Compound & Method & VBO (ThCl₄ − Li₂Se) [eV] & CBO (ThCl₄ − Li₂Se) [eV] \\
\hline
I41/amd ThCl4(100) on Fm-3m Li2Se(111) & r²SCAN+rVV10 with HSE06 band edges & -4.25 & -2.85 \\